{"compound": "a-In–Ga–Zn–O with cation ratio In:Ga:Zn = 1:4:1", "system": "O atom (bonded to 1 In and 2 Ga; 2.36 Å from the defect) at an O vacancy (charge 0; the missing O was bonded to 2 Ga and 1 Zn; nearest metals Ga at 1.5 Å, Ga at 1.6 Å, Zn at 2.7 Å, Ga at 3.0 Å and Ga at 3.5 Å)", "method": "HSE06 on r2SCAN geometries", "remark": "such values missed their lab check; a learned potential made the glass", "C_Q (e²qQ/h) of ¹⁷O [MHz]": 5.61}
{"compound": "amorphous In-Zn oxide (In:Zn = 1:2)", "system": "O atom (bonded to 3 In and 1 Zn at 1.90 to 2.21 Å), defect-free, quenched sample 5", "method": "LAK on r2SCAN geometries", "remark": "such values missed their lab check; a learned potential made the glass", "C_Q (e²qQ/h) of ¹⁷O [MHz]": -2.31}
{"compound": "amorphous Ga2O3 (a-Ga2O3)", "system": "O atom (bonded to 4 Ga; 3.97 Å from the defect) at interstitial H (charge +1; as a hydroxyl; nearest metals Ga at 2.4 Å, Ga at 2.5 Å, Ga at 2.5 Å, Ga at 2.6 Å and Ga at 3.0 Å)", "method": "DFT (r2SCAN)", "remark": "such values missed their lab check; a learned potential made the glass", "C_Q (e²qQ/h) of ¹⁷O [MHz]": 2.21, "electric field gradient asymmetry parameter": 0.40}
{"compound": "a-In-Zn-O (cation ratio In:Zn = 1:3)", "system": "O atom (bonded to 2 In and 1 Zn; 3.90 Å from the defect) at interstitial H (charge -1; as a hydroxyl; nearest metals Zn at 2.5 Å, In at 2.5 Å, Zn at 2.6 Å, In at 2.7 Å and Zn at 2.7 Å)", "method": "HSE06 on r2SCAN geometries", "remark": "such values missed their lab check; a learned potential made the glass; it may ionize in a larger cell; metals trap two of the electrons, and in HSE06 such forms are almost never as stable as charge +1", "C_Q (e²qQ/h) of ¹⁷O [MHz]": -2.93}
{"compound": "a-In-Zn-O (cation ratio In:Zn = 1:1)", "system": "O atom (bonded to 2 In and 1 Zn; 3.68 Å from the defect) at an O vacancy (charge 0; the missing O was bonded to 3 In; nearest metals In at 2.0 Å, In at 2.3 Å, In at 2.6 Å, Zn at 3.2 Å and Zn at 3.3 Å)", "method": "HSE06 on r2SCAN geometries", "remark": "such values missed their lab check; a learned potential made the glass; it may ionize in a larger cell", "C_Q (e²qQ/h) of ¹⁷O [MHz]": 5.31}
{"compound": "a-In-Zn-O (cation ratio In:Zn = 2:1)", "system": "O atom (bonded to 3 In and 1 Zn; 3.45 Å from the defect) at interstitial H (charge +1; as a hydroxyl; nearest metals Zn at 2.4 Å, Zn at 2.5 Å, Zn at 2.5 Å, In at 2.8 Å and Zn at 2.9 Å)", "method": "HSE06 on r2SCAN geometries", "remark": "such values missed their lab check; a learned potential made the glass; the sign means little, as η is near 1", "C_Q (e²qQ/h) of ¹⁷O [MHz]": 2.93}
{"compound": "amorphous In-Ga oxide (In:Ga = 1:5)", "system": "O atom (bonded to 1 In and 2 Ga at 1.84 to 2.05 Å), defect-free, quenched sample 5", "method": "r2SCAN with semicore states", "remark": "such values missed their lab check; a learned potential made the glass", "C_Q (e²qQ/h) of ¹⁷O [MHz]": 5.45}
{"compound": "a-Ga-Zn-O (cation ratio Ga:Zn = 1:1)", "system": "O atom (bonded to 2 Ga and 1 Zn; 2.80 Å from the defect) at interstitial H (charge -1; as H on metal; nearest metals Zn at 1.6 Å, Zn at 1.6 Å, Ga at 2.7 Å, Ga at 3.0 Å and Ga at 3.4 Å)", "method": "LAK on r2SCAN geometries", "remark": "such values missed their lab check; a learned potential made the glass; usually not the lowest form at this charge; includes a lasting rearrangement of the glass", "C_Q (e²qQ/h) of ¹⁷O [MHz]": 5.76}
{"compound": "amorphous In-Ga-Zn oxide (In:Ga:Zn = 1:3:2)", "system": "O atom (bonded to 3 Ga; 2.80 Å from the defect) at an O vacancy (charge +2; the missing O was bonded to 2 Ga and 1 Zn; nearest metals Ga at 2.0 Å, Zn at 2.2 Å, Ga at 2.2 Å, Ga at 2.9 Å and Ga at 2.9 Å)", "method": "DFT (r2SCAN)", "remark": "such values missed their lab check; a learned potential made the glass", "C_Q (e²qQ/h) of ¹⁷O [MHz]": 5.62, "electric field gradient asymmetry parameter": 0.52}
{"compound": "a-In-Ga-O (cation ratio In:Ga = 1:2)", "system": "O atom (bonded to 3 Ga at 1.89 to 1.90 Å), defect-free, melt-quenched sample 6", "method": "r2SCAN with semicore states", "remark": "such values missed their lab check; a learned potential made the glass", "C_Q (e²qQ/h) of ¹⁷O [MHz]": 5.96}
{"compound": "a-In–Ga–Zn–O with cation ratio In:Ga:Zn = 3:2:1", "system": "O atom (bonded to 3 In and 1 Ga at 1.91 to 2.20 Å), defect-free, melt-quenched sample 5", "method": "r2SCAN with semicore states", "remark": "such values missed their lab check; a learned potential made the glass", "C_Q (e²qQ/h) of ¹⁷O [MHz]": -2.48}
{"compound": "a-In–Ga–Zn–O with cation ratio In:Ga:Zn = 2:3:1", "system": "O atom (bonded to 1 In and 2 Ga; 3.79 Å from the defect) at interstitial H (charge +1; as a hydroxyl; nearest metals Ga at 2.3 Å, Ga at 2.5 Å, Ga at 2.5 Å, Ga at 2.9 Å and Zn at 3.0 Å)", "method": "LAK on r2SCAN geometries", "remark": "such values missed their lab check; a learned potential made the glass; includes a lasting rearrangement of the glass", "C_Q (e²qQ/h) of ¹⁷O [MHz]": 4.54}